First-principles data

PET-OMat-S (machine-learned potential) gives NiAs-type magnesium selenide a mean κ_lat (T = 300 K) of 4.069 W m-1 K-1, a phonon thermal conductivity perpendicular to the c-axis at 300 K of 3.531 W m-1 K-1, a κL,c(300 K) of 5.146 W m-1 K-1 and an average κL at 300 K (isotopically pure) of 4.166 W m-1 K-1.